Relaxed structures from a DFT study of the reaction O-H* + Sn(NEtMe)4 → O-Sn(NEtMe)3* + HNEtMe (first ligand exchange) on hydroxylated rutile SnO2(110), with 4.7 terminal OH and 4.7 bridging OH per nm²

They can include metastable forms and reference structures, such as a clean host or a free molecule. Learned potentials proposed many of the starting structures, and made any amorphous part.

A slab (C12H56N4O108Sn49), relaxed in r2SCAN+rVV10 with the first 90 atoms held:
229
Lattice="11.7086 0 0 4.0184 10.9974 0 0 0 35" pbc="T T F"
H 0.828 0.143 6.003
H 3.453 1.976 6.006
H 6.062 3.806 6
H 8.692 5.643 6.003
H 11.317 7.475 6.007
H 13.927 9.304 6.001
O 2.922 1.295 6.444
O 5.537 3.125 6.444
O 8.164 4.962 6.444
O 10.786 6.794 6.445
O 13.402 8.622 6.445
O 4.319 10.459 6.444
H 6.565 1.755 6.693
H 9.187 3.588 6.692
H 11.807 5.422 6.694
H 2.718 7.256 6.695
H 5.341 9.089 6.694
H 7.963 10.921 6.693
O 7.095 1.01 7.107
O 9.716 2.843 7.107
O 12.337 4.676 7.109
O 3.249 6.51 7.108
O 5.871 8.343 7.108
O 8.492 10.176 7.108
O 9.669 0.12 8.24
O 12.29 1.953 8.241
O 3.202 3.786 8.242
O 5.824 5.618 8.24
O 8.445 7.452 8.241
O 11.066 9.284 8.242
Sn 2.659 1.777 8.392
Sn 5.279 3.61 8.392
Sn 7.901 5.443 8.391
Sn 10.522 7.275 8.392
Sn 13.143 9.109 8.392
Sn 4.056 10.942 8.392
Sn 8.5 1.793 8.464
Sn 11.122 3.626 8.466
Sn 2.034 5.459 8.466
Sn 4.655 7.292 8.465
Sn 7.277 9.125 8.466
Sn 9.898 10.958 8.466
O 4.719 1.633 8.638
O 7.339 3.466 8.635
O 9.961 5.299 8.638
O 12.582 7.132 8.638
O 3.494 8.965 8.635
O 6.116 10.798 8.637
O 7.262 0.776 9.745
O 9.883 2.609 9.745
O 12.504 4.442 9.746
O 3.417 6.274 9.746
O 6.038 8.107 9.745
O 8.659 9.94 9.746
O 11.658 0.071 10.449
O 2.571 1.904 10.45
O 5.192 3.738 10.449
O 7.813 5.57 10.449
O 10.434 7.403 10.45
O 13.056 9.236 10.45
Sn 1.314 0.911 11.747
O 5.114 1.058 11.712
Sn 3.936 2.744 11.747
O 7.735 2.891 11.712
Sn 6.556 4.577 11.747
O 10.356 4.724 11.713
Sn 9.178 6.41 11.747
O 12.977 6.557 11.713
Sn 11.799 8.243 11.747
O 3.89 8.39 11.713
Sn 14.42 10.076 11.748
O 6.511 10.223 11.714
Sn 7.173 0.904 11.802
Sn 9.794 2.737 11.802
Sn 12.415 4.57 11.802
Sn 3.328 6.403 11.802
Sn 5.949 8.236 11.802
Sn 8.57 10.069 11.802
O 9.226 0.759 11.857
O 11.847 2.592 11.857
O 2.76 4.425 11.858
O 5.381 6.258 11.858
O 8.002 8.091 11.858
O 10.623 9.924 11.857
O 2.657 1.782 13.054
O 5.278 3.615 13.054
O 7.899 5.448 13.054
O 10.52 7.28 13.054
O 13.141 9.114 13.054
O 4.054 10.947 13.054
O 7.115 0.978 13.845
O 9.739 2.816 13.845
O 12.361 4.649 13.844
O 3.289 6.472 13.85
O 5.905 8.301 13.855
O 8.521 10.129 13.853
O 9.639 0.167 15.027
O 12.263 2.003 15.024
Sn 11.697 0.019 15.095
Sn 2.601 1.847 15.106
Sn 8.466 1.845 15.148
Sn 5.225 3.685 15.094
Sn 11.088 3.678 15.15
O 3.17 3.828 15.056
Sn 7.851 5.517 15.099
Sn 13.709 5.516 15.142
O 5.799 5.665 15.053
Sn 10.471 7.353 15.096
O 8.418 7.494 15.05
Sn 13.099 9.189 15.103
O 11.042 9.331 15.061
Sn 5.838 0.012 15.154
O 4.66 1.698 15.189
O 7.286 3.532 15.195
O 9.91 5.365 15.194
O 12.53 7.202 15.195
Sn 4.631 7.351 15.17
O 3.445 9.026 15.178
Sn 7.236 9.171 15.17
O 6.069 10.86 15.18
O 7.21 0.852 16.44
O 9.83 2.688 16.449
O 12.45 4.527 16.444
O 3.362 6.355 16.448
O 5.985 8.193 16.496
O 8.598 10.011 16.463
O 11.622 0.138 17.117
O 5.129 3.816 17.144
O 2.494 1.939 17.17
O 7.764 5.654 17.159
O 10.38 7.482 17.154
O 13.05 9.314 17.163
O 5.062 1.126 18.209
O 7.688 2.964 18.272
O 10.298 4.789 18.29
O 12.93 6.622 18.261
O 3.861 8.44 18.335
Sn 3.886 2.784 18.411
Sn 6.519 4.622 18.418
Sn 9.147 6.463 18.434
Sn 11.781 8.307 18.408
O 6.465 10.254 18.389
Sn 1.243 0.937 18.486
Sn 7.114 0.985 18.491
Sn 9.752 2.798 18.507
Sn 12.364 4.649 18.496
Sn 3.28 6.468 18.489
Sn 8.527 10.145 18.515
Sn 14.425 10.155 18.466
Sn 5.896 8.304 18.6
O 10.602 9.964 18.646
O 9.166 0.809 18.65
O 11.823 2.667 18.659
O 2.731 4.466 18.659
O 5.352 6.281 18.665
O 7.983 8.132 18.731
O 4.031 10.972 19.739
O 2.704 1.751 19.808
O 5.31 3.557 19.767
O 7.926 5.404 19.803
O 10.583 7.234 19.779
O 13.158 9.073 19.798
H 3.278 1.003 20.172
H 5.845 2.8 20.161
H 8.457 4.653 20.198
H 11.12 6.484 20.177
H 13.687 8.313 20.176
O 8.381 10.766 20.432
O 6.803 1.426 20.454
O 9.477 3.247 20.477
O 12.119 5.124 20.465
O 2.996 6.935 20.451
O 5.631 8.342 20.674
H 6.135 0.79 20.766
H 4.851 7.768 20.807
H 8.883 2.585 20.859
H 11.556 4.452 20.875
H 2.444 6.259 20.871
H 8.031 10.111 21.099
H 4.563 10.266 21.257
H 7.819 7.372 21.404
H 9.371 8.2 21.512
H 14.172 10.559 21.674
H 6.038 6.062 21.821
H 11.688 1.393 21.858
H 3.846 4.852 21.864
H 1.697 1.058 22.106
C 8.469 7.936 22.07
H 5.192 3.821 22.329
H 14.63 8.957 22.253
N 4.445 10.385 22.289
C 0.694 0.837 22.468
N 7.805 9.167 22.512
C 14.707 10.027 22.465
C 4.603 4.687 22.631
H 4.137 0.904 22.67
C 5.529 5.888 22.772
H 8.777 7.285 22.903
H 9.664 9.966 22.887
Sn 5.84 8.891 23.091
N 4.831 7.121 23.159
C 8.689 9.939 23.393
H 0.616 1.138 23.507
H 6.307 5.624 23.512
C 4.199 0.366 23.618
H 4.109 4.442 23.572
H 13.051 10.06 23.787
C 14.101 10.357 23.81
H 10.112 0.429 24.022
H 2.997 6.47 23.965
H 3.222 0.393 24.103
H 4.9 0.898 24.264
C 3.933 6.94 24.289
H 8.858 9.43 24.353
H 7.746 7.478 24.649
H 14.581 9.822 24.629
H 3.694 7.897 24.75
H 0.49 0.133 25.081
H 4.362 6.308 25.083
N 5.76 9.435 25.104
H 6.4 6.744 25.53
C 7.218 7.46 25.606
C 5.281 10.668 25.685
H 2.059 0.417 25.852
C 6.718 8.831 26.017
H 7.582 9.502 26.183
H 7.927 7.087 26.347
H 4.833 10.467 26.67
H 6.231 8.737 27.001

A slab (H24O108Sn48), relaxed in r2SCAN+rVV10 with the first 90 atoms held:
180
Lattice="11.7086 0 0 4.0184 10.9974 0 0 0 35" pbc="T T F"
H 0.828 0.143 6.003
H 3.453 1.976 6.006
H 6.062 3.806 6
H 8.692 5.643 6.003
H 11.317 7.475 6.007
H 13.927 9.304 6.001
O 2.922 1.295 6.444
O 5.537 3.125 6.444
O 8.164 4.962 6.444
O 10.786 6.794 6.445
O 13.402 8.622 6.445
O 4.319 10.459 6.444
H 6.565 1.755 6.693
H 9.187 3.588 6.692
H 11.807 5.422 6.694
H 2.718 7.256 6.695
H 5.341 9.089 6.694
H 7.963 10.921 6.693
O 7.095 1.01 7.107
O 9.716 2.843 7.107
O 12.337 4.676 7.109
O 3.249 6.51 7.108
O 5.871 8.343 7.108
O 8.492 10.176 7.108
O 9.669 0.12 8.24
O 12.29 1.953 8.241
O 3.202 3.786 8.242
O 5.824 5.618 8.24
O 8.445 7.452 8.241
O 11.066 9.284 8.242
Sn 2.659 1.777 8.392
Sn 5.279 3.61 8.392
Sn 7.901 5.443 8.391
Sn 10.522 7.275 8.392
Sn 13.143 9.109 8.392
Sn 4.056 10.942 8.392
Sn 8.5 1.793 8.464
Sn 11.122 3.626 8.466
Sn 2.034 5.459 8.466
Sn 4.655 7.292 8.465
Sn 7.277 9.125 8.466
Sn 9.898 10.958 8.466
O 4.719 1.633 8.638
O 7.339 3.466 8.635
O 9.961 5.299 8.638
O 12.582 7.132 8.638
O 3.494 8.965 8.635
O 6.116 10.798 8.637
O 7.262 0.776 9.745
O 9.883 2.609 9.745
O 12.504 4.442 9.746
O 3.417 6.274 9.746
O 6.038 8.107 9.745
O 8.659 9.94 9.746
O 11.658 0.071 10.449
O 2.571 1.904 10.45
O 5.192 3.738 10.449
O 7.813 5.57 10.449
O 10.434 7.403 10.45
O 13.056 9.236 10.45
Sn 1.314 0.911 11.747
O 5.114 1.058 11.712
Sn 3.936 2.744 11.747
O 7.735 2.891 11.712
Sn 6.556 4.577 11.747
O 10.356 4.724 11.713
Sn 9.178 6.41 11.747
O 12.977 6.557 11.713
Sn 11.799 8.243 11.747
O 3.89 8.39 11.713
Sn 14.42 10.076 11.748
O 6.511 10.223 11.714
Sn 7.173 0.904 11.802
Sn 9.794 2.737 11.802
Sn 12.415 4.57 11.802
Sn 3.328 6.403 11.802
Sn 5.949 8.236 11.802
Sn 8.57 10.069 11.802
O 9.226 0.759 11.857
O 11.847 2.592 11.857
O 2.76 4.425 11.858
O 5.381 6.258 11.858
O 8.002 8.091 11.858
O 10.623 9.924 11.857
O 2.657 1.782 13.054
O 5.278 3.615 13.054
O 7.899 5.448 13.054
O 10.52 7.28 13.054
O 13.141 9.114 13.054
O 4.054 10.947 13.054
O 7.118 0.98 13.849
O 9.742 2.815 13.848
O 12.36 4.646 13.849
O 3.272 6.466 13.843
O 5.901 8.304 13.838
O 8.533 10.144 13.845
O 9.639 0.167 15.033
O 12.264 2.003 15.03
O 5.795 5.664 15.041
O 8.421 7.498 15.038
Sn 11.695 0.022 15.099
Sn 2.601 1.847 15.114
Sn 5.226 3.684 15.1
O 3.171 3.825 15.056
Sn 7.85 5.519 15.1
Sn 4.615 7.342 15.132
Sn 10.473 7.352 15.101
Sn 7.25 9.181 15.128
Sn 13.097 9.188 15.109
O 11.042 9.33 15.057
Sn 5.847 0.015 15.162
O 4.662 1.697 15.201
Sn 8.467 1.847 15.153
O 7.285 3.534 15.196
Sn 11.087 3.679 15.159
O 9.908 5.366 15.195
Sn 13.704 5.508 15.154
O 12.532 7.2 15.202
O 3.446 9.026 15.171
O 6.068 10.858 15.177
O 3.371 6.341 16.442
O 5.997 8.177 16.416
O 7.208 0.857 16.452
O 9.83 2.687 16.452
O 12.45 4.526 16.459
O 8.6 10.006 16.454
O 11.618 0.145 17.13
O 2.496 1.944 17.182
O 5.131 3.818 17.158
O 7.755 5.661 17.159
O 10.378 7.483 17.163
O 13.035 9.317 17.171
O 3.852 8.435 18.231
O 5.057 1.116 18.258
O 7.683 2.961 18.262
O 10.301 4.791 18.265
O 12.941 6.625 18.298
O 6.473 10.256 18.324
Sn 3.888 2.783 18.429
Sn 6.525 4.622 18.435
Sn 9.146 6.458 18.445
Sn 5.897 8.3 18.436
Sn 11.778 8.303 18.428
Sn 1.242 0.933 18.502
Sn 7.121 0.983 18.509
Sn 9.747 2.808 18.512
Sn 12.362 4.645 18.52
Sn 3.285 6.471 18.492
Sn 8.529 10.137 18.512
Sn 14.421 10.153 18.473
O 10.601 9.966 18.645
O 9.184 0.814 18.655
O 11.817 2.651 18.666
O 2.736 4.474 18.672
O 5.373 6.312 18.669
O 7.95 8.124 18.718
O 2.689 1.752 19.814
O 5.299 3.577 19.787
O 7.928 5.404 19.799
O 10.554 7.253 19.792
O 13.163 9.087 19.802
O 4.107 10.848 19.766
H 3.214 1.026 20.246
H 5.831 2.831 20.2
H 8.46 4.653 20.207
H 11.083 6.505 20.207
H 13.686 8.36 20.231
H 4.879 9.619 20.35
O 6.838 1.459 20.455
O 9.477 3.304 20.46
O 12.086 5.129 20.465
O 3.147 7.008 20.458
O 5.399 8.731 20.502
O 8.35 10.64 20.469
H 4.711 8.072 20.758
H 6.269 0.787 20.862
H 8.967 2.616 20.909
H 11.54 4.451 20.89
H 2.735 6.318 20.994
H 8.004 9.917 21.004

A slab (C9H47N3O108Sn49), relaxed in r2SCAN+rVV10 with the first 90 atoms held:
216
Lattice="11.7086 0 0 4.0184 10.9974 0 0 0 35" pbc="T T F"
H 0.828 0.143 6.003
H 3.453 1.976 6.006
H 6.062 3.806 6
H 8.692 5.643 6.003
H 11.317 7.475 6.007
H 13.927 9.304 6.001
O 2.922 1.295 6.444
O 5.537 3.125 6.444
O 8.164 4.962 6.444
O 10.786 6.794 6.445
O 13.402 8.622 6.445
O 4.319 10.459 6.444
H 6.565 1.755 6.693
H 9.187 3.588 6.692
H 11.807 5.422 6.694
H 2.718 7.256 6.695
H 5.341 9.089 6.694
H 7.963 10.921 6.693
O 7.095 1.01 7.107
O 9.716 2.843 7.107
O 12.337 4.676 7.109
O 3.249 6.51 7.108
O 5.871 8.343 7.108
O 8.492 10.176 7.108
O 9.669 0.12 8.24
O 12.29 1.953 8.241
O 3.202 3.786 8.242
O 5.824 5.619 8.24
O 8.445 7.452 8.241
O 11.066 9.284 8.242
Sn 2.659 1.777 8.392
Sn 5.279 3.61 8.392
Sn 7.901 5.443 8.391
Sn 10.522 7.275 8.392
Sn 13.143 9.109 8.392
Sn 4.056 10.942 8.392
Sn 8.5 1.793 8.464
Sn 11.122 3.626 8.466
Sn 2.034 5.459 8.466
Sn 4.655 7.292 8.465
Sn 7.277 9.125 8.466
Sn 9.898 10.958 8.466
O 4.719 1.633 8.638
O 7.339 3.466 8.635
O 9.961 5.299 8.638
O 12.582 7.132 8.639
O 3.494 8.965 8.635
O 6.116 10.798 8.637
O 7.262 0.776 9.745
O 9.883 2.609 9.745
O 12.504 4.442 9.746
O 3.417 6.274 9.745
O 6.038 8.107 9.745
O 8.659 9.94 9.746
O 11.658 0.071 10.449
O 2.571 1.904 10.45
O 5.192 3.738 10.449
O 7.813 5.571 10.449
O 10.434 7.403 10.45
O 13.055 9.236 10.45
Sn 1.314 0.911 11.747
O 5.114 1.058 11.712
Sn 3.936 2.744 11.747
O 7.735 2.891 11.712
Sn 6.556 4.577 11.747
O 10.356 4.724 11.713
Sn 9.178 6.41 11.747
O 12.977 6.557 11.713
Sn 11.799 8.243 11.747
O 3.89 8.39 11.713
Sn 14.42 10.076 11.748
O 6.511 10.223 11.714
Sn 7.173 0.905 11.802
Sn 9.794 2.737 11.802
Sn 12.415 4.57 11.802
Sn 3.328 6.403 11.802
Sn 5.949 8.236 11.802
Sn 8.57 10.069 11.802
O 9.226 0.759 11.857
O 11.847 2.592 11.857
O 2.76 4.425 11.857
O 5.381 6.258 11.858
O 8.002 8.091 11.858
O 10.623 9.924 11.857
O 2.657 1.782 13.054
O 5.278 3.615 13.054
O 7.899 5.448 13.054
O 10.52 7.281 13.055
O 13.141 9.114 13.055
O 4.054 10.947 13.054
O 7.128 0.985 13.844
O 9.74 2.812 13.849
O 12.365 4.648 13.847
O 3.283 6.464 13.85
O 5.901 8.293 13.845
O 8.525 10.129 13.839
O 9.635 0.167 15.037
O 12.266 2.002 15.038
Sn 5.852 0.016 15.125
Sn 11.696 0.018 15.099
Sn 2.605 1.847 15.111
Sn 5.223 3.677 15.109
Sn 11.089 3.679 15.15
O 3.171 3.826 15.058
Sn 7.85 5.515 15.096
O 5.793 5.654 15.062
Sn 10.478 7.352 15.096
O 8.421 7.496 15.054
Sn 7.237 9.172 15.144
Sn 13.101 9.186 15.113
O 11.048 9.333 15.053
O 4.664 1.692 15.187
Sn 8.467 1.846 15.163
O 7.283 3.528 15.196
O 9.91 5.366 15.19
Sn 13.71 5.513 15.157
O 12.537 7.201 15.189
Sn 4.619 7.339 15.156
O 3.445 9.023 15.175
O 6.071 10.858 15.168
O 12.449 4.527 16.447
O 5.979 8.18 16.45
O 8.613 10.035 16.419
O 7.183 0.861 16.456
O 9.827 2.694 16.452
O 3.362 6.358 16.466
O 11.623 0.128 17.121
O 7.764 5.629 17.147
O 10.414 7.48 17.149
O 2.526 1.939 17.18
O 5.122 3.764 17.177
O 13.048 9.315 17.181
O 7.682 2.954 18.285
O 10.298 4.789 18.273
O 12.928 6.62 18.275
O 6.474 10.26 18.262
O 5.06 1.098 18.391
Sn 6.518 4.617 18.414
Sn 9.157 6.458 18.409
Sn 11.786 8.306 18.434
O 3.871 8.441 18.353
Sn 8.519 10.127 18.442
Sn 1.261 0.937 18.474
Sn 7.13 0.976 18.515
Sn 3.863 2.769 18.488
Sn 9.755 2.797 18.51
Sn 12.36 4.65 18.499
Sn 3.282 6.474 18.529
Sn 5.909 8.302 18.512
Sn 14.437 10.152 18.493
O 9.178 0.805 18.631
O 11.823 2.668 18.644
O 8.012 8.126 18.556
O 2.726 4.468 18.676
O 5.358 6.284 18.673
O 10.585 9.967 18.692
O 4.049 10.988 19.742
O 2.684 1.702 19.836
O 5.314 3.583 19.8
O 7.921 5.427 19.787
O 10.548 7.257 19.79
O 13.163 9.082 19.821
H 8.454 4.687 20.194
H 11.078 6.513 20.198
H 13.687 8.328 20.224
H 5.821 2.862 20.253
O 6.957 1.465 20.492
O 9.49 3.265 20.472
O 12.072 5.104 20.469
O 2.948 6.899 20.483
O 6.049 8.576 20.523
O 8.113 10.244 20.484
H 7.448 9.503 20.626
H 8.868 2.617 20.839
H 11.442 4.469 20.842
H 2.331 6.239 20.832
H 5.947 7.731 20.975
H 6.809 0.698 21.058
H 4.886 10.98 21.15
H 12.273 2.248 21.449
H 2.349 3.671 21.392
H 3.85 4.561 21.534
Sn 3.389 0.835 21.654
H 10.435 9.845 21.653
H 3.778 9.032 21.938
N 1.271 0.357 22.049
C 3.172 3.887 22.074
C 12.196 1.587 22.311
H 11.143 1.339 22.449
N 3.866 2.65 22.403
H 8.388 8.793 22.438
H 5.758 3.577 22.514
C 10.362 9.581 22.711
H 10.877 8.624 22.83
C 3.762 9.572 22.886
H 14.607 10.24 22.892
H 2.069 5.497 23.002
H 5.912 9.62 23.048
H 5.693 1.921 23.139
C 5.138 2.857 23.067
C 8.896 9.479 23.123
C 5.071 10.313 23.093
H 0.872 2.088 23.198
N 8.201 10.758 23.205
C 2.632 4.611 23.305
H 10.885 10.33 23.313
H 3.624 8.843 23.686
H 1.964 3.967 23.883
H 3.436 4.94 23.964
H 5.01 3.241 24.087
H 8.833 9.012 24.114
H 5.113 10.809 24.066
C 4.083 0.275 24.553
H 3.568 1.238 24.562
H 5.067 0.433 25.021
H 7.54 10.586 25.204

A slab (C9H47N3O108Sn49), relaxed in r2SCAN+rVV10 with the first 90 atoms held:
216
Lattice="11.7086 0 0 4.0184 10.9974 0 0 0 35" pbc="T T F"
H 0.828 0.143 6.003
H 3.453 1.976 6.006
H 6.062 3.806 6
H 8.692 5.643 6.003
H 11.317 7.475 6.007
H 13.927 9.304 6.001
O 2.922 1.295 6.444
O 5.537 3.125 6.444
O 8.164 4.962 6.444
O 10.786 6.794 6.445
O 13.402 8.622 6.445
O 4.319 10.459 6.444
H 6.565 1.755 6.693
H 9.187 3.588 6.692
H 11.807 5.422 6.694
H 2.718 7.256 6.695
H 5.341 9.089 6.694
H 7.963 10.921 6.693
O 7.095 1.01 7.107
O 9.716 2.843 7.107
O 12.337 4.676 7.109
O 3.249 6.51 7.108
O 5.871 8.343 7.108
O 8.492 10.176 7.108
O 9.669 0.12 8.24
O 12.29 1.953 8.241
O 3.202 3.786 8.242
O 5.824 5.619 8.24
O 8.445 7.452 8.241
O 11.066 9.284 8.242
Sn 2.659 1.777 8.392
Sn 5.279 3.61 8.392
Sn 7.901 5.443 8.391
Sn 10.522 7.275 8.392
Sn 13.143 9.109 8.392
Sn 4.056 10.942 8.392
Sn 8.5 1.793 8.464
Sn 11.122 3.626 8.466
Sn 2.034 5.459 8.466
Sn 4.655 7.292 8.465
Sn 7.277 9.125 8.466
Sn 9.898 10.958 8.466
O 4.719 1.633 8.638
O 7.339 3.466 8.635
O 9.961 5.299 8.638
O 12.582 7.132 8.639
O 3.494 8.965 8.635
O 6.116 10.798 8.637
O 7.262 0.776 9.745
O 9.883 2.609 9.745
O 12.504 4.442 9.746
O 3.417 6.274 9.745
O 6.038 8.107 9.745
O 8.659 9.94 9.746
O 11.658 0.071 10.449
O 2.571 1.904 10.45
O 5.192 3.738 10.449
O 7.813 5.571 10.449
O 10.434 7.403 10.45
O 13.055 9.236 10.45
Sn 1.314 0.911 11.747
O 5.114 1.058 11.712
Sn 3.936 2.744 11.747
O 7.735 2.891 11.712
Sn 6.556 4.577 11.747
O 10.356 4.724 11.713
Sn 9.178 6.41 11.747
O 12.977 6.557 11.713
Sn 11.799 8.243 11.747
O 3.89 8.39 11.713
Sn 14.42 10.076 11.748
O 6.511 10.223 11.714
Sn 7.173 0.905 11.802
Sn 9.794 2.737 11.802
Sn 12.415 4.57 11.802
Sn 3.328 6.403 11.802
Sn 5.949 8.236 11.802
Sn 8.57 10.069 11.802
O 9.226 0.759 11.857
O 11.847 2.592 11.857
O 2.76 4.425 11.857
O 5.381 6.258 11.858
O 8.002 8.091 11.858
O 10.623 9.924 11.857
O 2.657 1.782 13.054
O 5.278 3.615 13.054
O 7.899 5.448 13.054
O 10.52 7.281 13.055
O 13.141 9.114 13.055
O 4.054 10.947 13.054
O 7.128 0.985 13.844
O 9.74 2.811 13.849
O 12.365 4.647 13.847
O 3.283 6.463 13.849
O 5.901 8.292 13.845
O 8.525 10.13 13.839
O 9.636 0.167 15.037
O 12.266 2.002 15.039
Sn 5.852 0.016 15.125
Sn 11.696 0.018 15.1
Sn 2.604 1.847 15.11
Sn 5.223 3.677 15.109
O 3.172 3.826 15.059
Sn 7.85 5.515 15.096
O 5.793 5.654 15.061
Sn 10.478 7.352 15.097
O 8.421 7.496 15.054
Sn 7.237 9.172 15.142
Sn 13.102 9.187 15.114
O 11.048 9.333 15.053
O 4.664 1.693 15.188
Sn 8.467 1.845 15.163
O 7.283 3.528 15.197
Sn 11.088 3.678 15.15
O 9.91 5.366 15.19
Sn 13.71 5.513 15.156
O 12.537 7.201 15.189
Sn 4.619 7.339 15.156
O 3.445 9.023 15.174
O 6.071 10.858 15.167
O 12.449 4.527 16.447
O 5.981 8.18 16.449
O 8.613 10.034 16.417
O 7.184 0.862 16.456
O 9.826 2.694 16.454
O 3.362 6.357 16.464
O 11.623 0.129 17.123
O 7.766 5.626 17.149
O 10.415 7.477 17.149
O 2.524 1.94 17.18
O 5.125 3.765 17.178
O 13.049 9.317 17.182
O 7.679 2.951 18.296
O 10.297 4.788 18.273
O 12.929 6.621 18.275
O 3.871 8.442 18.349
O 6.474 10.261 18.261
O 5.06 1.098 18.386
Sn 6.519 4.617 18.418
Sn 9.157 6.458 18.411
Sn 11.787 8.306 18.432
Sn 8.519 10.126 18.439
Sn 1.262 0.937 18.477
Sn 7.128 0.973 18.515
Sn 3.864 2.77 18.482
Sn 9.755 2.797 18.512
Sn 12.36 4.651 18.498
Sn 3.282 6.475 18.525
Sn 5.91 8.302 18.51
Sn 14.439 10.153 18.497
O 9.178 0.806 18.636
O 11.824 2.668 18.645
O 8.012 8.126 18.554
O 2.726 4.469 18.674
O 5.357 6.283 18.67
O 10.585 9.965 18.687
O 4.052 10.991 19.748
O 2.691 1.706 19.835
O 5.309 3.584 19.804
O 7.921 5.428 19.789
O 10.549 7.258 19.791
O 13.164 9.082 19.822
H 8.455 4.688 20.197
H 11.079 6.513 20.199
H 13.688 8.328 20.223
H 5.81 2.867 20.265
O 6.941 1.43 20.501
O 9.488 3.27 20.472
O 12.071 5.105 20.467
O 2.955 6.904 20.48
O 6.042 8.57 20.517
O 8.123 10.25 20.478
H 7.474 9.506 20.646
H 8.877 2.617 20.848
H 11.442 4.468 20.841
H 2.344 6.243 20.835
H 6.819 0.643 21.044
H 5.878 7.735 20.97
H 4.929 10.966 21.157
H 2.329 3.684 21.365
H 12.301 2.233 21.501
H 3.825 4.577 21.54
Sn 3.416 0.857 21.646
H 3.838 8.999 21.91
N 1.313 0.333 22.058
C 3.132 3.908 22.067
H 9.786 9.773 22.097
C 12.227 1.55 22.346
N 3.815 2.677 22.433
H 7.986 8.121 22.397
H 11.176 1.291 22.477
H 5.695 3.623 22.599
H 13.704 5.524 22.945
C 3.824 9.519 22.869
H 14.664 10.179 22.894
H 5.974 9.587 23.027
C 5.065 2.901 23.137
C 9.277 9.73 23.062
C 5.126 10.269 23.085
H 0.901 2.031 23.246
H 5.62 1.969 23.239
H 9.453 7.573 23.208
C 8.672 8.337 23.219
N 8.321 10.821 23.17
C 2.554 4.645 23.274
H 3.697 8.772 23.655
H 1.873 4.005 23.839
H 10.046 9.878 23.836
H 3.338 4.986 23.952
H 4.894 3.294 24.147
H 5.159 10.751 24.066
H 8.123 8.245 24.16
C 3.994 0.189 24.533
H 3.333 1.06 24.56
H 4.901 0.458 25.097
H 7.515 10.376 25.087
